First-principles data

Calculations on the step in which adsorbed CCCHCHO and adsorbed O react to give adsorbed CCCHCO and adsorbed OH on Ir(100) with RPBE//rev-vdW-DF2 yield an E_act vs. separately adsorbed reactants of 1.41 eV.